Simulation summary

Task: estimate the RPBE + transition-state theory with a kT/h prefactor result for near-interface regular Si-Si bond in Si$_{4}$O$_{5}$N$_{2}$ on Si(001) (1.0 Å into the Si from interface 1, total charge 0, reaction: Si-Si + H2O → Si-OH + H-Si) (remark: one path at one site in one model; not checked against measurements).
Answer: log10 of the zero-point-corrected forward rate per second (at 125 °C) -11.8, log10 of the zero-point-corrected forward rate per second (at 400 °C) -1.4, log10 of the zero-point-corrected reverse rate per second (at 125 °C) -7.2 and log10 of the zero-point-corrected reverse rate per second (at 400 °C) 1.3

Task: estimate the HISS result for regular Zn-O bond near the a-HfO$_{2}$/a-InGaZn$_{4}$O$_{7}$ interface (0.2 Å into the amorphous HfO2 from interface 1, total charge 0, reaction: among the atoms of Zn-O + H2O, a step that breaks O-Hf and O-H and forms Ga-O, Zn-O, Zn-O, O-Hf and O-H) (remark: one path at one site in one model; an end point may not be fully relaxed; the products have a lower arrangement; not checked against measurements).
Answer: energy of the final state relative to the neutral site alone and H2O in the gas 0.45 eV

Task: estimate the rev-vdW-DF2 result for RuO3 adsorbed on Ru(0001) precovered with 9.8 O per nm² (1.02 nm² cell).
Answer: shortest bond from adsorbate Ru to surface Ru 2.60 Å, shortest bond from adsorbate O to surface Ru 2.01 Å and Ru-O bond length within the adsorbate 1.81 Å

Q: What does CCSD(T)//PBE0-D3(BJ) give for the gas-phase reaction BH3(AsH3) → BH3 + AsH3?
A: The bond dissociation enthalpy at 298 K is 60.1 kJ/mol.

Q: What does DFT (r2SCAN) give for B on Si's site next to interstitial H in α-quartz SiO2 [P3221] (charge 0, C1 symmetry, local vibrational mode: the 6th highest of 7, in a phonon gap)?
A: The share of the mode's kinetic energy (on an O 0.97 Å from the defect's H) is 0.29, the share of the mode's kinetic energy (on a nearby Si, the highest in share of 3 such) is 0.19, the share of the mode's kinetic energy (on an O 1.38 Å from the defect's B) is 0.10, the share of the mode's kinetic energy (on the defect's B) is 0.09, the share of the mode's kinetic energy (on a nearby Si, the 2nd highest in share of 3 such) is 0.07 and the share of the mode's kinetic energy (on the defect's H) is 0.07.

Q: What does PW6B95-D3(BJ)//ωB97X-D3(BJ) give for the reactant complex (RC) of the protolysis IrCl3(g) + HI(g) → IrCl2I(g) + HCl(g) (triplet multiplicity) (remark: not checked against measurements; a run didn't converge; strong spin-orbit coupling is left out)?
A: The enthalpy at 298 K relative to the separated reactants is -74.5 kJ/mol.

Task: estimate the PBE0-D3(BJ)/SMD//B3LYP-D4 result for the aqueous cleavage of the Si-N bond of Si(OSiH3)(NH2)2-NHSiH3 (a cluster model of silicon oxynitride) by HF with H3O⁺ (3 further explicit waters, etchant at 1 mol/L, its parts already together, associative path) (remark: this method missed its lab check).
Answer: Gibbs energy of the reactant complex relative to the separated reactants (25 °C) -25.8 kJ/mol, Gibbs energy of the first transition state relative to the separated reactants (Si-F forms and H transfer, 25 °C) -4.5 kJ/mol, Gibbs energy of the first intermediate relative to the separated reactants (adduct, 25 °C) -41.5 kJ/mol, Gibbs energy of the second intermediate relative to the separated reactants (adduct, 25 °C) -87.4 kJ/mol, Gibbs energy of the third transition state relative to the separated reactants (Si-O forms, 25 °C) -63.2 kJ/mol and Gibbs energy of the third intermediate relative to the separated reactants (adduct, 25 °C) -83.8 kJ/mol

Task: estimate the HSE06 on r2SCAN geometries result for a Zn atom (bonded to 4 O; 2.29 Å from the defect) at interstitial H (charge +1; as a hydroxyl; nearest metals Zn at 2.3 Å, In at 2.6 Å, In at 2.7 Å, In at 2.8 Å and In at 2.8 Å) in amorphous In-Zn-O with In:Zn = 2:1 (remark: such values missed their lab check; a learned potential made the glass).
Answer: quadrupole coupling C_Q of ⁶⁷Zn -21.3 MHz

Task: estimate the B2GP-PLYP-D3(BJ)//ωB97X-D3(BJ) result for the MoCl$_{5}$⁻ + NH$_{2}$ channel of dissociative attachment to MoCl$_{5}$(NH$_{2}$) in the gas phase (remark: not checked against measurements).
Answer: thermochemical threshold energy at 0 K -2.24 eV

Q: What does DFT (r2SCAN) give for a free-standing 1.9 nm thick (110) film of RuAl [Pm-3m] (9 atomic layers, with 7.9 H atoms/nm² adsorbed in an ordered layer on the top face) (remark: a slightly lower magnetic state may exist)?
A: The density of states at the Fermi level (per atom of the conductor) is 0.824 states/(eV atom).

Q: What does r2SCAN+rVV10//rev-vdW-DF2 give for the reaction H2* → 2 H* on Al/Sc-terminated Al3Sc(111) precovered with 13.8 Al per nm² (1.16 nm² cell) (remark: not checked against measurements)?
A: The reaction energy (each species adsorbed separately) is 0.08 eV.

Task: estimate the DD-r2SCAN result for a Te$_{\mathrm{Si}}$ center in silicon (global-minimum configuration found for each charge state).
Answer: relaxation volume (charge 0) 10.9 Å³, slope of the formation energy with tensile biaxial strain in the (001) plane (charge 0) -85 meV/% and slope of the formation energy with tensile strain under uniaxial stress along [110] (charge 0) -40 meV/%

Task: estimate the r2SCAN+rVV10//rev-vdW-DF2 result for the reaction 3 IrCp(CO)2(g) + 5/3 Si3H8(g) → Ir3Si5(s) + 3 CpH(g) + 6 CO(g) + 31/6 H2(g) (remark: this method missed its lab check, putting depositions too far uphill).
Answer: electronic reaction energy -2.62 eV, reaction free energy with each gas at 1 bar (200 °C) -8.32 eV, reaction free energy with each gas at 1 bar (300 °C) -9.42 eV and reaction free energy with each gas at 1 bar (400 °C) -10.51 eV

Q: What does ωB97M-V//ωB97X-D3(BJ) give for the gas-phase reaction HfCpCl3 + cyclo[OSiH2OSiH2] → Hf(OSiH2OSiH2(cyclo[CHCHCHCHCH]))Cl3 (second reactant: a molecular model of a siloxane ring of two Si; surface modeled: silica) (remark: not checked against measurements)?
A: The activation enthalpy at 298 K (from separated reactants, singlet path) is 66.0 kJ/mol.

Q: What does r2SCAN+rVV10 give for AlMe2Cl adsorbed on hydroxylated monoclinic HfO2(-111), with 2.3 terminal OH and 2.3 bridging OH per nm² (coverage 0.76 per nm², intact) (remark: not checked against measurements)?
A: The adsorption energy (against half a free [AlMe2Cl]2 molecule) is -1.73 eV.

Task: estimate the ωB97M-V/SMD//B3LYP-D4 result for the first intermediate in the aqueous cleavage of the Si-O bond of Si(OH)2(O⁻)-OSiH3 (a cluster model of SiO2 in an alkali) by acid hydrolysis with H3O⁺ (3 further explicit waters, etchant at 1 mol/L, associative path; at this point: adduct).
Answer: Si-O Wiberg bond order (bond to the leaving group) 0.62, intrinsic atomic orbital charge on the central Si 1.88 e and intrinsic atomic orbital charge on the leaving O -1.04 e

Q: What does r2SCAN+rVV10 give for the reaction C2H5O* → C2H4 + OH* at a full inhibitor layer of ethanol (bound by EtOH + OH* → C2H5O* + H2O; 3.4 per nm²) on amorphous MoO$_{3}$ with 4.1 × 10¹⁴ OH/cm² (model of Mo native oxide) (1.46 nm² periodic slab model) (remark: this method missed its lab check on layers' densities and losses; from a constrained structure, not a true saddle; one patch of a glass that a learned potential made)?
A: The activation barrier is 1.48 eV.

Q: What does DFT (r2SCAN) give for Cl on P's site in zinc-blende GaP [F-43m]?
A: The distance from the Cl atom to its nearest neighbour, Ga (charge +2) is 2.61 Å, the displacement of the Cl atom from the lattice site (charge +2) is 0.07 Å, the distance from the Cl atom to its nearest neighbour, Ga (charge +1) is 2.54 Å, the displacement of the Cl atom from the lattice site (charge +1) is 0.15 Å, the distance from the Cl atom to its nearest neighbour, Ga (charge 0) is 2.36 Å and the displacement of the Cl atom from the lattice site (charge 0) is 0.98 Å.

Q: What does DD-r2SCAN give for a V$_{\mathrm{Si}}$ center in β-silicon nitride [P6$_{3}$/m] (total spin moment of 1 μB in the -1 charge state and 0 μB in the -2 charge state)?
A: The transition level above valence band (-1/-2) is 2.31 eV and the transition level below conduction band (-1/-2) is 4.64 eV.

Q: What does transition-state theory on r2SCAN+rVV10 give for the reaction MoCp2H2 → MoH(C5H5)2* + H* (MoCp2H2 = bis(cyclopentadienyl)dihydridomolybdenum) at a full inhibitor layer of aniline (bound by aniline → C6H6N* + ½ H2; 2.6 per nm²) on bare Mo(110) surface (1.54 nm² supercell, gas pressure 10 Pa) (remark: not checked against measurements; a spectator ligand has slipped on or left its metal; assumes that the H is carried off; from a constrained structure, not a true saddle; the inhibitors move aside, over an unknown barrier; with estimated vibrations)?
A: The log10 of the net rate per site in s⁻¹, ignoring competing reactions (150 °C) is -25.9, the log10 of the net rate per site in s⁻¹, ignoring competing reactions (250 °C) is -21.3 and the log10 of the net rate per site in s⁻¹, ignoring competing reactions (350 °C) is -18.1.

Task: estimate the RPBE result for 2-atom zinc cluster on the (110) surface of tungsten (lowest-energy isomer identified, without surface reaction) (remark: the same calculation in r2SCAN+rVV10 missed its lab check).
Answer: binding energy per atom against isolated adatoms (positive if bound) 0.04 eV, energy to detach one atom as an isolated adatom 0.07 eV, energy per atom relative to the bulk metal -0.43 eV and binding energy per atom against free atoms (positive if bound) 1.17 eV

Task: estimate the PBE0-D3(BJ) result for the gas-phase reaction SnI4 → SnI3 + I.
Answer: Sn-I distance to the leaving ligand in the reactant 2.667 Å, total Wiberg-Mayer bond order to the leaving ligand 0.92, relaxed force constant of the bond that breaks 156 N/m, Bader charge on the leaving ligand in the reactant -0.33 e and electronic dissociation energy to unrelaxed fragments 250 kJ/mol

Task: estimate the LDA on r2SCAN+rVV10 geometries result for a free-standing (11-20) film of 3 cation layers cut from wurtzite (P63mc) GaN (bare) (remark: not checked against measurements).
Answer: surface energy (mean of both faces) 2.1 J/m2, energy relative to the bulk wurtzite (P63mc) phase 1277.2 meV per cation and magnitude of the difference between its faces' vacuum levels 0.00 eV

Q: What does optB88-vdW//rev-vdW-DF2 give for the reaction Mo((CH3)3CN)2(N(CH3)2)2(NH2)* + H* → Mo((CH3)3CN)2(N(CH3)2)(NH2)* + HN(CH3)2* on Mo/N-terminated β-Mo2N(001) (remark: the same calculation in rev-vdW-DF2 missed its lab check)?
A: The activation barrier from the separately adsorbed reactants is 1.23 eV.